DFT results

Q: What does r²SCAN ΔSCF give for an O atom (neighbours Ga at 1.82 Å (which has 4 O), Zn at 1.91 Å (4 O), In at 2.27 Å (6 O); 1.47 Å from the defect) at an O vacancy (charge +2; the missing O was bonded to 1 In and 2 Ga; nearest metals Ga at 1.9 Å, Ga at 2.2 Å, In at 2.3 Å, Zn at 2.8 Å and Zn at 2.9 Å) in amorphous form of InGaZnO4 (remark: not checked against measurements; a learned potential made the glass; without the cell's charged background, about 0.2 eV higher per unit of positive charge)?
A: The O 1s chemical shift in binding energy, referenced to the average of all O sites in the defect-free film is 0.39 eV.